Computed values

When LiLaCe2N4 in #63 is calculated with r2SCAN + SOC, the spin-orbit-induced spin splitting in the valence band is 0.00 meV, the valence-band spin-splitting coefficient α is 0.00 eV Å, the conduction band spin-splitting energy is 0.00 meV and the conduction-band spin-splitting constant α is 0.00 eV Å.
We ran r2SCAN + SOC on ternesite (Ca5Si2O8(SO4)) and found that its spin-orbit-induced spin splitting in the valence band is 0.00 meV, its valence-band spin-splitting coefficient α is 0.00 eV Å, its conduction band spin-splitting energy is 0.00 meV and its conduction-band spin-splitting constant α is 0.00 eV Å.
When TiNb2O7 in #1 is calculated with r2SCAN + SOC, the spin-orbit-induced spin splitting in the valence band is 0.00 meV and the conduction band spin-splitting energy is 0.00 meV.
We ran r2SCAN + SOC on Sr4GeS5 in #79 and found that its spin-orbit-induced spin splitting in the valence band is 0.00 meV and its conduction band spin-splitting energy is 0.00 meV.
When LiP7 in #142 is calculated with r2SCAN + SOC, the spin-orbit-induced spin splitting in the valence band is 0.00 meV, the valence-band spin-splitting coefficient α is 0.00 eV Å, the conduction band spin-splitting energy is 0.00 meV and the conduction-band spin-splitting constant α is 0.00 eV Å.
When Li2Pb3Br8 in C2/m is calculated with r2SCAN + SOC, the spin-orbit-induced spin splitting in the valence band is 0.00 meV, the valence-band spin-splitting coefficient α is 0.00 eV Å, the conduction band spin-splitting energy is 0.00 meV and the conduction-band spin-splitting constant α is 0.00 eV Å.
We ran r2SCAN + SOC on Ba2Mg2As2O in #12 and found that its spin-orbit-induced spin splitting in the valence band is 0.00 meV, its valence-band spin-splitting coefficient α is 0.00 eV Å, its conduction band spin-splitting energy is 0.00 meV and its conduction-band spin-splitting constant α is 0.00 eV Å.
When C9H14Cl3HgN in Ama2 is calculated with r2SCAN + SOC, the spin-orbit-induced spin splitting in the valence band is 16 meV, the valence-band spin-splitting coefficient α is 0.22 eV Å and the conduction band spin-splitting energy is 0.00 meV.
When BaLu2F8 in #12 is calculated with r2SCAN + SOC, the spin-orbit-induced spin splitting in the valence band is 0.00 meV, the valence-band spin-splitting coefficient α is 0.00 eV Å, the conduction band spin-splitting energy is 0.00 meV and the conduction-band spin-splitting constant α is 0.00 eV Å.
When KNaCd2Br6 in #146 is calculated with r2SCAN + SOC, the spin-orbit-induced spin splitting in the valence band is 43 meV and the conduction band spin-splitting energy is 0.00 meV.
We ran r2SCAN + SOC on CaZnGeO4 in Cmcm and found that its spin-orbit-induced spin splitting in the valence band is 0.00 meV, its valence-band spin-splitting coefficient α is 0.00 eV Å, its conduction band spin-splitting energy is 0.00 meV and its conduction-band spin-splitting constant α is 0.00 eV Å.
When FrAsBrF3 in #12 is calculated with r2SCAN + SOC, the spin-orbit-induced spin splitting in the valence band is 0.00 meV, the valence-band spin-splitting coefficient α is 0.00 eV Å, the conduction band spin-splitting energy is 0.00 meV and the conduction-band spin-splitting constant α is 0.00 eV Å.
When In5S4 in #205 is calculated with r2SCAN + SOC, the spin-orbit-induced spin splitting in the valence band is 0.00 meV, the valence-band spin-splitting coefficient α is 0.00 eV Å, the conduction band spin-splitting energy is 0.00 meV and the conduction-band spin-splitting constant α is 0.00 eV Å.
When AlThSbO6 in #149 is calculated with r2SCAN + SOC, the spin-orbit-induced spin splitting in the valence band is 18 meV, the conduction band spin-splitting energy is 0.00 meV and the conduction-band spin-splitting constant α is 0.08 eV Å.
When C11H21O2P in #2 is calculated with r2SCAN + SOC, the spin-orbit-induced spin splitting in the valence band is 0.00 meV, the valence-band spin-splitting coefficient α is 0.00 eV Å, the conduction band spin-splitting energy is 0.00 meV and the conduction-band spin-splitting constant α is 0.00 eV Å.
When Ba3LaInSe6 in #167 is calculated with r2SCAN + SOC, the spin-orbit-induced spin splitting in the valence band is 0.00 meV, the valence-band spin-splitting coefficient α is 0.00 eV Å, the conduction band spin-splitting energy is 0.00 meV and the conduction-band spin-splitting constant α is 0.00 eV Å.
When half-Heusler HfNiSi is calculated with r2SCAN + SOC, the spin-orbit-induced spin splitting in the valence band is 0.00 meV, the conduction band spin-splitting energy is 0.00 meV and the conduction-band spin-splitting constant α is 0.15 eV Å.
When SrAgBeF5 in #63 is calculated with r2SCAN + SOC, the spin-orbit-induced spin splitting in the valence band is 0.00 meV, the valence-band spin-splitting coefficient α is 0.00 eV Å, the conduction band spin-splitting energy is 0.00 meV and the conduction-band spin-splitting constant α is 0.00 eV Å.
We ran r2SCAN + SOC on La12SnGe4S28 in #1 and found that its spin-orbit-induced spin splitting in the valence band is 6 meV and its conduction band spin-splitting energy is 0.00 meV.
We ran r2SCAN + SOC on monoclinic Y2MoO6 and found that its spin-orbit-induced spin splitting in the valence band is 0.00 meV, its valence-band spin-splitting coefficient α is 0.00 eV Å, its conduction band spin-splitting energy is 0.00 meV and its conduction-band spin-splitting constant α is 0.00 eV Å.
We ran r2SCAN + SOC on C7H14ClNO6 in P-1 and found that its spin-orbit-induced spin splitting in the valence band is 0.00 meV, its valence-band spin-splitting coefficient α is 0.00 eV Å, its conduction band spin-splitting energy is 0.00 meV and its conduction-band spin-splitting constant α is 0.00 eV Å.
When SbAsP2 in Cm is calculated with r2SCAN + SOC, the spin-orbit-induced spin splitting in the valence band is 3 meV and the conduction band spin-splitting energy is 14 meV.
We ran r2SCAN + SOC on C9H10N2S2 in #2 and found that its spin-orbit-induced spin splitting in the valence band is 0.00 meV, its valence-band spin-splitting coefficient α is 0.00 eV Å, its conduction band spin-splitting energy is 0.00 meV and its conduction-band spin-splitting constant α is 0.00 eV Å.
When Pb2O(SO4) in C2/m is calculated with r2SCAN + SOC, the spin-orbit-induced spin splitting in the valence band is 0.00 meV, the valence-band spin-splitting coefficient α is 0.00 eV Å, the conduction band spin-splitting energy is 0.00 meV and the conduction-band spin-splitting constant α is 0.00 eV Å.